Computed values

Task: estimate the r2SCAN+rVV10 result for a Mo atom (in CHCl3MoO2; bonded to 2 O and 3 Cl, and to O of the surface) of the adsorbed product of the step O-MoCl4* + HCOOH → O-MoCl3(O2CH)* + HCl (earlier: MoCl5 binds at O-H and loses Cl as HCl) on SiO$_{2}$(101) (α-cristobalite, single SiOH: 4.9 nm⁻²) (areal coverage of 0.61 per square nanometer) (remark: the product may have lower forms).
Answer: shortest Mo–O bond length 2.09 Å, longest Mo–O bond 2.22 Å, shortest Mo–Cl bond length 2.26 Å, longest Mo–Cl bond 2.38 Å, Mo(adsorbate)-O(surface) bond distance 1.79 Å and Δz above the uppermost heavy atom of the adsorbate-free surface 1.4 Å